Calculated properties

1. Ac2Ge2O7 in Fd-3m, carriers: holes: HSE06 with spin-orbit coupling where it matters, averaged at 300 K direction-averaged hole mass from HSE06 0.99 m₀
2. ZrSeS2 in P21/m, carriers: holes: HSE06 with spin-orbit coupling where it matters, averaged at 300 K, over all directions direction-averaged hole mass from HSE06 0.48 m₀
3. SiC in No. 166: HSE06 with spin-orbit coupling where it matters, averaged at 300 K, over all directions direction-averaged hole mass from HSE06 1.07 m₀; vs observed: SiC (6H, P63mc): hole mass 1 m_e
4. La2Ba2NaAsS4 in No. 12, carriers: holes: HSE06 with spin-orbit coupling where it matters, averaged at 300 K, over all directions direction-averaged hole mass from HSE06 1.25 m₀